compound  space group  system  method  band gap of the r2SCAN run from which G0W0 starts [eV]
LiRuF6  R-3  start: r²SCAN  DFT (r2SCAN)  1.99
FeCrTeO6  P4_2nm  start: r²SCAN  DFT (r2SCAN)  0.98
CuMnO2  C2/m  start: r²SCAN  DFT (r2SCAN)  0.87
MnV2O5  Cmcm  start: r²SCAN  DFT (r2SCAN)  1.53